crystal	case	theory	shortest bond from adsorbate O to surface Pt [Å]	largest change in C-O bond length on adsorption [Å]
Si(OEt)4 adsorbed on bare Pt(111)	intact molecule, surface coverage 0.94 nm^-2	r²SCAN+rVV10	2.56	0.017